First-principles data

[HSE06+D3(BJ)] Se vacancy near the interface of hexagonal BN on monolayer WSe2, 1.6 Å into the monolayer WSe2 from interface 1 (remark: one site in one model; shallow levels aren't counted; includes a wider rearrangement of the stack): ground-state charge for an electron chemical potential at the VBM of monolayer WSe2 = 0.00 e, stable defect charge at E_C − E_F = 0 in 1L WSe2 = -1 e